{"formula": "SnPbS2", "sg": "Pmmn, No. 59", "case": "(010) slab, 11.7 Å thick film", "xc": "WC", "ionization potential [eV]": 4.27}
{"formula": "SnPo", "sg": "F-43m, No. 216", "case": "(110) slab, 7.6 Å thick film", "xc": "HSE12", "remark": "doubtful: this k-mesh is coarse for a metal", "ionization potential [eV]": 4.66}